Simulation summary

formula & symmetry & method & theoretical smallest direct gap [eV] & expt. \\
\hline
SnC3O8 & C2 & HSE06 & 4.861 & - \\
Cu2O & Pn-3m & PBE+U & 0.722 & band gap = 2.06 eV (cuprite) \\
ordered Ta$_{1.5}$Nb$_{0.5}$O$_{5}$ & Amm2 & r2SCAN+SOC & 3.258 & - \\
GaNbC$_{2}$ & P6$_{3}$mc & HSE06@PBE & 1.761 & - \\